DFT results

Task: estimate the r2SCAN result for an O atom (neighbours Zn at 1.95 Å (which has 4 O), Ga at 2.03 Å (5 O), In at 2.15 Å (3 O), In at 2.15 Å (6 O); 3.32 Å from the defect) at an O vacancy (charge +1; the missing O was bonded to 1 In, 1 Ga and 2 Zn; nearest metals In at 1.7 Å, Ga at 2.0 Å, Zn at 2.3 Å, Zn at 2.6 Å and Ga at 3.5 Å) in InGaZnO$_{4}$ quenched into the amorphous state at 3 K ps⁻¹ (remark: not checked against measurements; a learned potential made the glass; this form is never the stable one in HSE06).
Answer: isotropic ¹⁷O hyperfine coupling -20.4 MHz, principal ¹⁷O hyperfine value (smallest in size) -11.6 MHz, principal ¹⁷O hyperfine value (middle in size) -11.7 MHz and principal ¹⁷O hyperfine value (largest in size) -37.9 MHz